First-principles data

Compound & Case & Functional & Remark & Energy relative to AbC AccA stacking [meV per unit cell] & Interlayer distance between facing atomic planes [angstrom] & Dipole potential step (upper vacuum relative to lower vacuum) [mV] \\
\hline
bilayer of GaSe-type Ga2SeTe (Se-Ga-Ga-Te from the bottom) on ZrSe2 with its upper layer shifted 5/6 of the cell's long diagonal from AbC CbbC stacking & bottom-up site labels, anion sites upper case, layers lattice-matched by strain, AbC AccA located at 1/3 & r²SCAN+rVV10 & not checked against measurements & 51.21 & 3.557 & 430.1 \\